DFT results

Within HSE06 hybrid DFT, Au on Si's site next to Bi on Si's site in diamond cubic Si (Fd-3m) (charge +1, spin 3/2, about C3v symmetry, nucleus: Si with 4 Si at 2.34 to 2.36 Å, 3.91 Å from the atom with the most spin, mean of 6 alike) (remark: the ground state is unsure) is found to have a Voronoi spin population of the atom of 0.037 electrons, a s-orbital spin population in the atom's PAW sphere of 0.001 electrons, an atomic p spin population ρ$_{p}$ (PAW sphere) of 0.011 electrons and a d-orbital spin population in the atom's PAW sphere of 0.004 electrons.
A complex of Zr-site Al and Hf-site W ($\mathrm{Al_{Zr}}$–$\mathrm{W_{Hf}}$) in ZrHfO$_{4}$ (Pc) (polar orthorhombic phase, Hf and Zr in alternate (001) planes, charge 0, spin 1/2, about C1 symmetry, nucleus: Hf with 7 O at 2.06 to 2.30 Å, 3.44 Å from the atom with the most spin) was studied in PBEsol on HSE06 geometries, where its Voronoi spin population of the atom equals 0.006 electrons.